- wet-etch reaction in which aqueous NH2O⁻ breaks the Si-Si bond of silicon modeled as a SiH2(SiH3)-SiH3 cluster, associative pathway, 3 additional explicit waters, etchant concentration 1 mol/L: r2SCAN-D4/SMD//B3LYP-D4 (remark: this method missed its lab check) Gibbs free energy barrier at 25 °C (largest rise from the reactants or any preceding minimum) 64.9 kJ/mol, log10 of the reaction rate per bond in 1/s from the Eyring equation at 25 °C with 1 M etchant 1.4